Computed values

compound, space group, case, method, remark, surface energy [J m⁻²]
HfTa4Ir5, P4/mmm, "(110) surface, 8.1 Å film", HSEsol, doubtful: it includes the strain energy of another functional's geometry, 3.15
intermetallic ScAuAg (110), I4mm, slab thickness = 5.0 Å, TM, doubtful: it includes the strain energy of another functional's geometry, 1.42
MoRu2Si, P4/mmm, "(110) surface, 6.0 Å film", DFT-HSE06, doubtful: it includes the strain energy of another functional's geometry, 2.77
Pd6Sb2P, P-62m, "(10-10) surface, 18.0 Å film", r²SCAN+SOC, doubtful: it includes the strain energy of another functional's geometry, 0.69
tantalum tungsten carbide (Ta4WC5), I4/mmm, "(001) surface plane, slab thickness = 11.0 Å", DFT-PBEsol, -, 1.83
WTa2Ge3Si3 (001), C2, slab thickness = 6.6 Å, optB88-vdW, doubtful: it includes the strain energy of another functional's geometry, 1.91
Ti3In2, R-3m, "(10-11) surface, 3.9 Å film", DFT-PBEsol, -, 1.61
PtNi3, R-3m, "(10-10) surface, 5.3 Å film", HISS, doubtful: it includes the strain energy of another functional's geometry, 1.62